We ran r²SCAN+rVV10 on bis(ethylcyclopentadienyl)ruthenium adsorbed on a full inhibitor layer of ethanol (bound by EtOH → C2H5O* + ½ H2; 6.7 per nm²) on bare TiN(100) surface (simulation cell cross-section 1.78 nm²) (remark: not checked against measurements) and found that its adsorption energy for molecular (undissociated) adsorption, negative if favorable is -0.62 eV.

We ran r²SCAN+rVV10 on bis(ethylcyclopentadienyl)ruthenium adsorbed on a full inhibitor layer of acetic acid (bound by AcOH → C2H3O* + O* + ½ H2; 3.9 per nm²), less one molecule per cell, on bare Mo(110) (1.54 nm² cell) (remark: not checked against measurements) and found that its adsorption energy for molecular (undissociated) adsorption, negative if favorable is -1.20 eV.

When MoO2Cl2 adsorbed on a full inhibitor layer of ethanol (bound by EtOH + OH* → C2H5O* + H2O; 5.9 per nm²) on amorphous HfO2 with 6.7 OH per nm² (1.19 nm² cell) is calculated with rev-vdW-DF2//r²SCAN+rVV10 (remark: not checked against measurements; one patch of a glass that a learned potential made), the adsorption energy for molecular (undissociated) adsorption, negative if favorable is -0.46 eV.

We ran HSE06-D3(BJ)//r²SCAN+rVV10 on H2 adsorbed on amorphous Si3N4 with 4.3 NH2 and 4.3 NH per nm², carrying the product of N-H* + WCl5 → N-WCl4* + HCl (1.16 nm² cell) (remark: not checked against measurements; one patch of a glass that a learned potential made; the slab has a lower form) and found that its adsorption energy for molecular (undissociated) adsorption, negative if favorable is -0.07 eV.

We ran r²SCAN+rVV10 on dicarbonyl(cyclopentadienyl)(ethyl)ruthenium adsorbed on a full inhibitor layer of butanethiol (bound by BuSH → C4H9S* + ½ H2; 5.7 per nm²) on clean Ru(0001) (simulation cell cross-section 1.57 nm²) (remark: not checked against measurements) and found that its adsorption energy for molecular (undissociated) adsorption, negative if favorable is -0.41 eV.

We ran rev-vdW-DF2//r²SCAN+rVV10 on HfCl4 adsorbed on a full inhibitor layer of ethanol (bound by EtOH + OH* → C2H5O* + H2O; 4.1 per nm²) on a-TiO2 (4.1 OH/nm²) (simulation cell cross-section 1.46 nm²) (remark: not checked against measurements; includes a rearrangement of the surface; one patch of a glass that a learned potential made) and found that its adsorption energy for molecular (undissociated) adsorption, negative if favorable is -1.52 eV.

When (dimethylamino)dimethyl(octyl)silane adsorbed on a-Al2O3 (7.2 OH/nm²) (simulation cell cross-section 2.22 nm²) is calculated with HSE06-D3(BJ)//r²SCAN+rVV10 (remark: not checked against measurements; crowded by its periodic images; one patch of a glass that a learned potential made; the slab has a lower form), the adsorption energy for molecular (undissociated) adsorption, negative if favorable is -1.79 eV.

When MoCl5 adsorbed on a full inhibitor layer of acetic acid (bound by AcOH + OH* → C2H3O2* + H2O; 5.6 per nm²) on Cu2O(100) slab with 5.6 bridge-bonded OH per nm² (native Cu oxide model) (simulation cell cross-section 1.43 nm²) is calculated with optB88-vdW//r²SCAN+rVV10 (remark: not checked against measurements; its electronic state is in doubt), the adsorption energy for molecular (undissociated) adsorption, negative if favorable is -0.88 eV.

We ran ωB97M-V//r²SCAN+rVV10 on TiBr4 adsorbed on a full inhibitor layer of (dimethylamino)trimethylsilane (bound by SiMe3(NMe2) + H* → SiC3H9* + C2H7N; 0.7 per nm²) on model SiOCH: methylated a-SiO2, 2.8 Si-CH3 nm⁻², 1.4 OH nm⁻² (simulation cell cross-section 1.45 nm²) (remark: not checked against measurements; one patch of a glass that a learned potential made; the slab may have a lower form) and found that its adsorption energy for molecular (undissociated) adsorption, negative if favorable is -0.57 eV.

When RuO4 adsorbed on clean Ir(111) (simulation cell cross-section 1.02 nm²) is calculated with RPBE//r²SCAN+rVV10 (remark: not checked against measurements; a lower, reacted state exists), the adsorption energy for molecular (undissociated) adsorption, negative if favorable is -1.27 eV.

We ran rev-vdW-DF2//r²SCAN+rVV10 on SiCl4 adsorbed on bare Si0.5Ge0.5(100), with buckled dimers (p(2×2)) (1.22 nm² cell) (remark: not checked against measurements; one random arrangement of the alloy) and found that its adsorption energy for molecular (undissociated) adsorption, negative if favorable is -0.42 eV.

When bis(cyclopentadienyl)dihydridomolybdenum adsorbed on a full inhibitor layer of acetylacetone (enol) (bound by Hacac → C5H7O2* + ½ H2; 2.7 per nm²) on bare W(110) (1.48 nm² cell) is calculated with r²SCAN+rVV10 (remark: not checked against measurements), the adsorption energy for molecular (undissociated) adsorption, negative if favorable is -0.58 eV.

When Hf(NO3)4 adsorbed on a full inhibitor layer of butanethiol (bound by BuSH → C4H9S* + ½ H2; 6.1 per nm²), less one molecule per cell, on bare Cu(111) (1.48 nm² cell) is calculated with rev-vdW-DF2//r²SCAN+rVV10 (remark: not checked against measurements; the adsorbed precursor is ionized, so this holds only at about one per cell), the adsorption energy for molecular (undissociated) adsorption, negative if favorable is -0.86 eV.

We ran r²SCAN+rVV10 on SiH4 adsorbed on bare Si(100) slab with buckled Si–Si dimers in p(2×2) periodicity (simulation cell cross-section 1.18 nm²) and found that its adsorption energy for molecular (undissociated) adsorption, negative if favorable is -0.43 eV.